DFT results

## tetragonal NbCo3Al2 (space group P4/mmm, no. 123)
TM results
remark: doubtful: it includes the strain energy of another functional's geometry
formation energy per atom: -0.45 eV atom⁻¹

## orthorhombic ZrCuAl (space group Imma, no. 74)
r2SCAN results
spin polarisation in the vicinity of the Fermi level: -4.53 %

## hexagonal platinum monogermanide (space group P6_3/mmc, no. 194)
r2SCAN results
density of states within about 0.2 eV of the Fermi energy: 0.404 states/eV per atom
mean Fermi velocity ⟨vF⟩: 9.019 10⁵ m/s

## cubic V4RhPt (space group F-43m, no. 216), (001) plane strained biaxially by +3.6%, remaining dimensions unchanged
r2SCAN results
mean nearest-neighbour distance: 2.588 Å
d_min(Rh–first shell): 2.853 Å
longest center-to-vertex distance in the Rh coordination polyhedron: 3.035 Å